Computed values

The reaction GeH2(g) + Cl* → GeH2Cl* (insertion in a surface bond) at a surface Ge atom on (111) face of germanium capped with chlorine atoms (surface supercell of 1.25 nm²) was studied in rev-vdW-DF2//r2SCAN+rVV10 (remark: not checked against measurements; other bonds change too), where its adsorption energy of the reactant before it reacts (negative values mean binding) equals -0.96 eV and its energy change on going from the separated reactants to the product equals -2.07 eV.
An I atom (bonded to Hf of the surface; accepting an H bond from O) of reacted HI (split into I (on Hf) and H (on O)) on amorphous HfO2 with 6.7 OH groups/nm² (coverage 0.84 × 10¹⁴ cm⁻²) was studied in r2SCAN ΔSCF on r2SCAN+rVV10 geometries (remark: its lab check passed, but had no case like this; one small patch, and a learned potential made the glass; other products may be lower), where its I 3d5/2 binding energy (referenced to the vacuum level of the adsorbate-free surface, calibrated to one measured line) equals 622.89 eV.
a silicon vacancy (V_Si) in the vicinity of the Si(001)-Si3N4 interface (9.3 Å into the Si from interface 2, at a site bonded to 4 Si) was studied in DFT (r2SCAN) (remark: one site in one model; shallow levels aren't counted; a nearby site is lower; a lower state of another sort isn't counted; the defect moves or rebonds away from this site), where its charge state of lowest formation energy with E_F at the silicon valence band edge equals 1 e and its thermodynamically stable charge state for E_F at the Si CBM equals -2 e.
An In atom (with a share of the trapped electrons; neighbours O at 2.16, 2.16, 2.21, 2.29 and 2.29 Å; nearest metal In at 2.96 Å; 1.89 Å from the defect) at an O vacancy (charge 0; the missing O was bonded to 2 In and 1 Ga; nearest metals In at 1.7 Å, In at 1.9 Å, Ga at 2.3 Å, In at 3.3 Å and In at 3.7 Å) in non-crystalline In–Ga–Zn oxide with [In]:[Ga]:[Zn] = 3:1:2 was studied in DFT (r2SCAN) (remark: such values missed their lab check, which had only other elements; a learned potential made the glass; it may ionize in a larger cell), where its C_Q (e²qQ/h) of ¹¹⁵In equals 146 MHz and its asymmetry η_Q of the quadrupole coupling tensor equals 0.12.